Calculated properties

| compound | symmetry | system | lab value | method | remark | result |
|---|---|---|---|---|---|---|
| palladium sulfide (Pd6S) | P2_1/c | - | - | DFT-r2SCAN | - | average volume per atom 15 Å³/atom |
| manganese carbide (Mn3C) | Pnma | - | density = 7.53 g/cm³ (X-ray) | DFT-r2SCAN | - | D_calc 6.84 g/cm3; ΔE vs. competing phases 98 meV/atom; atomization energy per atom 4.30 eV atom⁻¹; N(EF) 0.54 per eV per atom |
| Pr-Pd-Ag compound PrPd4Ag | P4/mmm | spin-orbit: if heavy | - | DFT-r2SCAN | - | r2SCAN square-wire resistivity ρ (w = 8 nm, T = 300 K, any SOC correction included) 35.1 μΩ·cm |
| yttrium bismuth sulfide (YBi3S6) | R-3 | - | - | DFT-HSE06 | - | computed min. direct gap 2.36 eV; bandgap calculated with spin–orbit coupling (SOC) 1.71 eV |
| barium magnesium antimonide (BaMg2Sb2) | P-3m1 | - | - | r2SCAN+rVV10 | - | highest principal lattice thermal conductivity (LTC) at 300 K from an r2SCAN phonon BTE calculation 7.66 W/(m K) |
| Li-In-Sn compound Li2In2Sn | P-3m1 | - | - | r2SCAN+rVV10 | - | net spin moment 0.0 μB per atom |
| kutnahorite (CaMn(CO3)2) | - | - | - | r2SCAN+U | - | largest site-resolved magnetic moment 4.30 μ_B; magnetization 0.00 T; lowest energy among non-FM spin configurations, referenced to FM -2 meV per magnetic atom |
| lutetium molybdenum oxide (Lu2MoO6) | C2/c | - | - | HSEsol | - | ΔEf -3.0 eV atom⁻¹ |
| magnesium ruthenium fluoride (MgRuF6) | R-3 | - | - | DFT-HSE06 | - | computed min. direct gap 2.57 eV |
| BaZnAsH | P4/nmm | - | - | DFT-r2SCAN | - | high-frequency dielectric constant ε∞ (r2SCAN) 8.17 |
| Zr-Ru-Ga compound Zr2RuGa3 | Cm | - | - | DFT-r2SCAN | - | net spin moment 0.0 μB per atom |
| ordered ZnSe0.8S0.2 | R3m | - | - | an optimally tuned hybrid (PBE-based) | - | short-range HFX fraction αSR (tuned) 36.5 %; spread Ω of the Wannier function used in the optimal tuning 3.11 Å² |
| bismuth niobium oxide (Bi6NbO12) | R-3 | - | - | DFT-PBEsol | - | B0 101 GPa |
| (211)-oriented ordered BeGe0.5Si0.5P2 surface | I-4 | - | - | r2SCAN+rVV10 | - | specific surface energy 1.4 J m⁻² |
| Ga2SiSe | I-42d | - | - | r2SCAN+rVV10 | - | ΔEf -0.3 eV atom⁻¹ |
| Gd3CuO6 | R-3 | - | - | r2SCAN+U | - | ΔEf -2.9 eV atom⁻¹ |
| tin sulfide (Sn3S4) | C2/m | - | - | r2SCAN's bands fitted to HSE06's (with spin-orbit coupling) | - | HSE06 band gap of the underlying bands, including spin–orbit coupling 0.73 eV |
| NaAuTe | P63/mmc | - | - | DFT-r2SCAN | only rough, in a semimetal | intermediate principal plasma energy normalized to the largest 1 |
| lutetium bismuth oxide (LuBi3O6) | R-3 | - | - | DFT-HSE06 | with spin-orbit coupling | ΔE vs. competing phases 74 meV/atom |
| erbium nickel boride (Er2Ni3B6) | Cmmm | - | - | DFT-r2SCAN | - | rigidity modulus 151 GPa; Young's modulus 362 GPa |
| BaLa2O2 | I4/mmm | - | - | r2SCAN, from the optical spectrum | - | plasma frequency of the Drude term 1.93 eV |
| ordered Sn0.5Ge0.5Te | R3m | - | - | r2SCAN+rVV10 | - | BTE-calculated LTC along the a axis at 300 K using r2SCAN 1.97 W/(m K); lattice contribution to the thermal conductivity along b at 300 K (Boltzmann transport, r2SCAN meta-GGA) 1.97 W/(m K); phonon thermal conductivity along the c axis at 300 K from r2SCAN Boltzmann transport calculations 1.43 W/(m K); phonon mean-free-path at a normalised accumulated thermal conductivity of 0.5 at 300 K (Peierls–Boltzmann equation, r²SCAN) 7.0 nm; directionally averaged lattice thermal conductivity κl at 300 K for a monoisotopic composition (Peierls–Boltzmann equation, r2SCAN) 1.81 W/(m K); four-phonon (4ph) share of scattering among the phonons responsible for heat transport at 300 K from the Peierls–Boltzmann equation in r2SCAN 18.0 % |
| Y3Ge5 | Fdd2 | - | - | phonons alone in r2SCAN, at 300 K | - | conduction-electron mean free path at 300 K calculated with r2SCAN plus any correction for spin-orbit interaction 3.0 nm; intrinsic (phonon-limited) resistivity ρ at 300 K 123.08 μΩ·cm |
| CuPt-ordered Ga0.5Al0.5As | R3m | - | - | AMSET without the carriers' screening of phonons (r2SCAN's bands fitted to HSE06's, with spin-orbit coupling) | - | μh (AMSET, 600 K) 84 cm² V⁻¹ s⁻¹; AMSET-calculated p-type power factor maximized over carrier concentration at 600 K 31.0 μW/(cm K²); Seebeck coefficient calculated with AMSET at 600 K and a hole concentration of 10¹⁹ cm⁻³ 378 μV K⁻¹; ZT_max (p-type, T = 600 K, κph assumed) 0.97; second-best-axis μp at 600 K computed with AMSET 90 cm² V⁻¹ s⁻¹; inverse hole lifetime due to polar phonons in the impurity-free crystal at 600 K 35.7 per ps |